crystal & space group & system & theory & remark & result \\
\hline
the reaction Ru(EtCp)(dmpd)* → Ru(dmpd)* + (EtCp)* on Ru(0001) precovered with 10.1 H per nm² & - & 1.59 nm² cell, dmpd: 2,4-dimethylpentadienyl & rev-vdW-DF2 & this method missed its lab check on clean surfaces' barriers; the layer rearranges into a higher form than its reference, and a lower one may exist; the search may have missed a lower arrangement of the layer; any barrier to entering the layer is left out; DFT didn't follow the whole path; the saddle is mainly another motion than the bond's breaking & energy of the activated complex relative to the reactant in the gas phase 0.24 eV \\
Sn:ZrO2 in the antipolar Pbca phase, 3.12 cation% Sn & - & 0 GPa, Zr31SnO64 quasirandom supercell, single configuration & r²SCAN+rVV10 & not checked against measurements & calculated energy gap (counting any defect levels) 4.24 eV \\
amorphous SiO2 dried to 1.4 free OH per nm², with strained Si atoms exposed & - & reaction Si3H8 → SiH2(SiH3)* + SiH3* (opening one of the surface's Si-O bonds), 1.45 nm² periodic slab, gas held at 10 Pa & transition-state theory on ωB97M-V//r²SCAN+rVV10 & r2SCAN+rVV10 missed its lab check on sticking probabilities; one patch of a glass that a learned potential made; the slab has a lower form; with estimated vibrations & log10 of the forward rate constant from the adsorbed state (s⁻¹) at 250 °C -0.4 \\
a-Ga2O3 & - & Ga atom (neighbours O at 1.90, 1.91 and 1.91 Å; H at 2.13 Å; nearest metal Ga at 2.96 Å; 1.97 Å from the defect) with the most spin in its sphere at an O vacancy holding one H (charge 0; as H on metal; the missing O was bonded to 3 Ga; nearest metals Ga at 1.8 Å, Ga at 2.0 Å, Ga at 2.2 Å, Ga at 3.2 Å and Ga at 3.3 Å) & LAK on r²SCAN geometries & not checked against measurements; a learned potential made the glass; the isotropic part lacks core polarization; this form is never the stable one in HSE06 & ⁶⁹Ga isotropic hyperfine coupling constant 4836 MHz; smallest-magnitude principal value of the ⁶⁹Ga hyperfine tensor 4758 MHz; principal value of A(⁶⁹Ga) with the second-largest magnitude 4761 MHz; largest-magnitude principal value of the ⁶⁹Ga hyperfine tensor 4990 MHz \\
gaseous Ru(O)H⁻ & - & triplet, anion of: hydridooxoruthenium & ωB97M-V//ωB97X-D3(BJ) & a ground state's spin is unsure & E_elec(S = 2) − E_elec(S = 1) 0.13 eV \\
pristine platinum (111) surface & - & one impact of a neutral 4 eV Xe atom, target at 0 K, bombarded at 45° to the normal, line of incidence 1.30 and 0.93 Å from two Pt atoms in the top surface plane, depth zero at the highest host atom, negative on the vacuum side & r²SCAN molecular dynamics & one trajectory, not a mean & kinetic energy carried by the projectile 1.3 fs into the trajectory 4.05 eV; kinetic energy carried by the projectile 27.2 fs into the trajectory 4.09 eV; kinetic energy carried by the projectile 53.7 fs into the trajectory 4.12 eV; kinetic energy carried by the projectile 80.1 fs into the trajectory 4.06 eV; kinetic energy carried by the projectile 107.1 fs into the trajectory 3.68 eV; kinetic energy carried by the projectile 136.2 fs into the trajectory 2.78 eV \\
Si(111):H (1 H per top Si) & - & etch step (*Si)3Si• + Br2(g) → (*Si)3SiBr + Br(g) (the dangling bond taking Br from Br2), supercell cross-section 1.15 nm² & HSE06-D3(BJ)//r²SCAN+rVV10 with a CCSD(T) cluster correction & not checked against measurements; its electronic state is in doubt; without the halogen atom's spin-orbit coupling & reaction energy from separated reactants to adsorbed products -1.94 eV \\
In-Ga-Zn oxide (amorphous, 4:2:3 metal atomic ratio) & - & O atom (bonded to 1 In, 1 Ga and 2 Zn; 3.60 Å from the defect) at interstitial H (charge -1; as a hydroxyl; nearest metals In at 2.4 Å, In at 2.5 Å, Ga at 2.9 Å, Ga at 2.9 Å and In at 3.1 Å) & r2SCAN & not checked against measurements; a learned potential made the glass; it may ionize in a larger cell; metals trap two of the electrons, and in HSE06 such forms are almost never as stable as charge +1; includes a lasting rearrangement of the glass; without the cell's charged background, about 0.2 eV higher per unit of positive charge; with the core hole its sign may differ & O 1s XPS binding energy shift (initial-state approximation) referenced to the mean of all O sites in the defect-free film 0.07 eV; O 1s BE shift (initial state only, same atom, defective minus pristine) 0.21 eV \\
H-covered Si(001)-2×1 & - & reaction PH3(g) + H* → PH2* + H2(g) (exchange with a surface group; the two bonds swap partners) at a surface Ge atom next to Si, 2.36 nm² cell & r²SCAN+rVV10 & - & d_P-Ge (new bond, final state) 2.34 Å \\
zircon-type hafnium orthosilicate & - & P_i center & HSE06 & a lower state may be missing; a charge may not be stable; the carriers may be the host's own; the host's gap may be too narrow; this method missed its lab check & (5-/3-) transition level above the valence band 7.10 eV; (5-/3-) transition level below the conduction band 0.11 eV \\
low-density a-InGaZnO4 (ρ = 5.24 g/cm³) & - & H atom (of a hydroxyl; nearest O at 0.986 and 1.92 Å; its O has Zn at 2.12 Å (which has 4 O), In at 2.29 Å (5 O), In at 2.60 Å (6 O)) at interstitial H (charge +1; as a hydroxyl; nearest metals Zn at 2.6 Å, Zn at 2.6 Å, In at 2.8 Å, In at 2.9 Å and Ga at 3.2 Å) & r2SCAN & such values missed their lab check, which had only other elements; a learned potential made the glass & ²H C_Q 0.237 MHz; EFG asymmetry parameter η 0.02 \\
model of the nitrided Si(001)–SiO2 interface & - & Si atom (bonded to 1 O at 1.64 Å, 2 N at 1.76 to 1.82 Å and 1 Si at 2.44 Å; 1.3 Å into the amorphous SiO2 from the interface) in a stack & PBEsol ΔSCF on HSE06 geometries & atoms' shifts narrowly missed their lab check; one small model of the interface; the frozen core made Si's shifts 12% too large in test molecules; includes this model's interface dipole & Si 2p binding energy shift relative to the average inside the Si layer 2.49 eV; Si 2p binding-energy shift in the initial-state approximation, referenced to the mean line inside the silicon 1.50 eV; final-state (relaxation) component of the Si 2p chemical shift referenced to the mean peak position inside the silicon 0.99 eV \\
monatomic Cl adsorbed on the (100) face of germanium (2×1 reconstruction, one OH and one H per surface dimer, every OH along the same edge of the dimer row) & - & adsorbate loading of 0.78 per nm² & r²SCAN+rVV10 & a self-trapped state could be lower; the gap nearly closes, so it's sensitive to the cell and method & shortest Cl-Ge bond length between adsorbate and surface 2.88 Å; d_min(H···Cl) for O-H···Cl hydrogen bonds donated by the surface 2.26 Å \\
the aqueous cleavage of the Al-O bond of [Al(OH)3-OSi(OH)3]⁻ (a cluster model of a silicate of Al) by HF2⁻ & - & 3 further explicit waters, etchant at 1 mol/L, a path on which the metal first binds the new group & r²SCAN-D4/SMD//B3LYP-D4 & this method missed its lab check; continuum solvation is poor at so high a charge; includes the metal's uptake of water; the metal may hold too few waters; forms with a further bridge, which can be much lower, were left out & G(product complex) − G(separated reactants) at 25 °C -15.3 kJ mol⁻¹ \\
aqueous conversion of [Cu(CH4N2S)(H2O)5]²⁺ (octahedral, doublet, ligand bound by 1 S) to [Cu(CH4N2S)(H2O)4]²⁺ (square pyramidal, doublet, ligand bound by 1 S) & - & balanced by liquid water; ligand, in any protonation state: thiourea & r²SCAN-D4/SMD//B3LYP-D4 with no outer waters & not checked against measurements; a structure keeps a stray imaginary mode & ΔG⦵ at 25 °C -2.8 kJ mol⁻¹ \\
amorphous Ga-Zn oxide (Ga:Zn = 2:1) & - & Zn atom (bonded to 3 O; to 4 O without the defect; 2.25 Å from the defect) at an O vacancy (charge 0; the missing O was bonded to 2 Ga and 1 Zn; nearest metals Ga at 1.5 Å, Ga at 1.7 Å, Zn at 2.2 Å, Ga at 3.2 Å and Ga at 3.3 Å) & LAK on r²SCAN geometries & such values missed their lab check; a learned potential made the glass & ⁶⁷Zn quadrupolar coupling constant C_Q 46.1 MHz \\
La2B3Cl & P-6m2, #187 & geometry optimized at the r²SCAN level & HSE06 & - & vF (Fermi-surface average) 3.14 ×10⁵ m/s \\
Nb7P4 & C2/m, #12 & r²SCAN geometry, b < c < a setting & PBEsol + Boltzmann transport with a constant mean free path & the same calculation in r2SCAN missed its lab check & directional mean of the ordinary Hall coefficient for ωcτ ≪ 1 at 295 K (RH < 0 for electrons) -2.95 ×10⁻¹⁰ m³/C \\
In-Ga-Zn oxide (amorphous, 10:1:1 metal atomic ratio) & - & O atom (neighbours Zn at 1.99 Å (which has 4 O), Zn at 2.07 Å (5 O), In at 2.13 Å (4 O), In at 2.16 Å (4 O); 2.43 Å from the defect) at an O vacancy (charge 0; the missing O was bonded to 4 In; nearest metals In at 2.0 Å, In at 2.0 Å, In at 2.5 Å, In at 3.0 Å and Zn at 3.4 Å) & LAK ΔSCF on r²SCAN geometries & not checked against measurements; a learned potential made the glass; it may ionize in a larger cell & O 1s core-level shift (CLS) from the mean O binding energy in the pristine film 0.22 eV \\
β-Si3N4(0001) surface with OH and NH densities of 6.0 and 6.0 nm⁻², respectively & - & reaction O-H* + HfCp(OMe)3 → O-Hf(OMe)3* + CpH (HfCp(OMe)3 = (cyclopentadienyl)trimethoxohafnium), simulation cell cross-section 1.50 nm² & optB88-vdW//r²SCAN+rVV10 & r2SCAN+rVV10 missed its lab check on barriers; a higher saddle may lie on the way; the slab has a lower form & Ea from the adsorbed state 0.99 eV; ETS relative to the separated reactants -0.35 eV \\
freestanding HfO2 membrane with (100) faces and 6 cation layers, derived from the monoclinic P21/c polymorph & - & clean film held at +3% biaxial lattice strain & HSE06 on r²SCAN+rVV10 geometries & not checked against measurements & E_surf (mean of both faces, relative to the equally strained crystal) 1.70 J m-2; relative energy (unstrained monoclinic P21/c bulk taken as zero) 585.8 meV per cation; bulk energy change from the unstrained monoclinic (P21/c) phase to the parent crystal at the slab's strain 74.7 meV per cation; unsigned vacuum potential jump ΔV_vac between opposite faces 0.00 eV \\
cassiterite (stannic oxide) & - & Ta_Sn center, q = +1 & PBEsol & - & Ta self-force constant along the softest principal axis 20.4 eV/Å²; on-site IFC of Ta (intermediate axis) 25.3 eV/Å²; largest eigenvalue of the on-site force-constant matrix of Ta 33.5 eV/Å² \\
polar orthorhombic (Pca21) HfO2 with Nb on 12.5% of the cation sites and N on 6.25% of the anion sites & - & 0 GPa, Hf28Nb4O60N4 quasirandom supercell, single configuration & r²SCAN+rVV10 & not checked against measurements & Hill average of the bulk modulus, KH 229 GPa; GH 120 GPa \\
Cl-substituted, OH-terminated amorphous Al2O3 (rearranged, 5.4 OH nm⁻² replaced) & - & 1.11 nm^2 surface supercell & RPBE//r²SCAN+rVV10 & a rebuilt layer, which a real surface needn't reach; one patch of a glass that a learned potential made & vacuum-level shift ΔE_vac from the unmodified surface, with the slab-interior potential as reference 2.76 eV \\
amorphous In-Zn oxide (In:Zn = 1:3) & - & In atom (with a share of the trapped electrons; neighbours O at 2.12, 2.14, 2.27 and 2.38 Å; nearest metal Zn at 2.61 Å; 5.52 Å from the defect) at interstitial H (charge -1; as a hydroxyl; nearest metals In at 2.3 Å, Zn at 2.4 Å, Zn at 2.6 Å, In at 2.7 Å and Zn at 2.7 Å) & LAK ΔSCF on r²SCAN geometries & not checked against measurements; a learned potential made the glass; it may ionize in a larger cell; metals trap two of the electrons, and in HSE06 such forms are almost never as stable as charge +1; without the cell's charged background, about 0.2 eV higher per unit of positive charge & In 3d core-level shift (CLS) from the mean In binding energy in the pristine film -0.90 eV \\
the reaction B2* → 2 B* on Si-terminated C54-TiSi2(111) & - & - & harmonic transition-state theory on RPBE//rev-vdW-DF2 & the saddle has no imaginary mode on a rigid slab; the surface itself rearranges; the barrier may be too low, as DFT didn't follow the whole path & 200 °C forward rate constant, log10(k/s⁻¹) -4.2; 300 °C forward rate constant, log10(k/s⁻¹) -1.2; 400 °C forward rate constant, log10(k/s⁻¹) 0.9 \\
HfO2 (polar orthorhombic, No. 29) doped with Gd and Nb on 3.12% and 3.12% of the cation sites respectively & - & 0 GPa, Hf30GdNbO64 quasirandom supercell, single configuration, single domain, 1-axis on the long axis, 3-axis on the polarization vector as defined from cubic fluorite & PBEsol & not checked against measurements & piezo coefficient d33 -2.1 pm/V; piezo coefficient d31 -3.0 pm/V; piezo coefficient d32 -1.9 pm/V; piezo coefficient d15 -2.7 pm/V; piezo coefficient d24 8.1 pm/V; piezoelectric strain coefficient d33,f of a laterally clamped film, along c -3.63 pm/V \\
gas-phase dissociative electron attachment e⁻ + HfCl2(OMe) → HfCl(OMe)⁻ + Cl & - & - & r²SCAN-D4//ωB97X-D3(BJ) & not checked against measurements & Eth (thermochemical, 0 K) 4.66 eV \\
gaseous Fe(CO)2(NO)2 & - & name: dicarbonyldinitrosyliron & ωB97M-V//ωB97X-D3(BJ) & spin-contaminated & N 2p component of the MO hosting the attached electron after geometry relaxation of the anion 55 %; O 2p component of the MO hosting the attached electron after geometry relaxation of the anion 43 %; rms radius of the anion orbital holding the extra electron after geometry relaxation 2.3 Å \\
initially bare Cu(111), after adsorbing 6.1 O per nm² & - & reaction O(g) → O(surface), 0.66 nm² cell & rev-vdW-DF2//r²SCAN+rVV10 & r2SCAN+rVV10 missed its lab check & mean ΔE_rxn from zero up to this coverage -4.64 eV \\
e + SOF2 → F + SOF+ + 2e (dissociative ionization, gas phase) & - & - & r²SCAN-D4//ωB97X-D3(BJ) & not checked against measurements & Eth (thermochemical, 0 K) 13.90 eV \\
an O vacancy in amorphous Ga-Zn oxide (Ga:Zn = 1:5) & - & Fermi level at the conduction band minimum, against ½O2 & HSE06 & a learned potential made the glass; not checked against measurements & standard deviation of the formation energy over sites, charge state +2 0.73 eV; standard deviation of the formation energy over sites, charge state 0 0.30 eV \\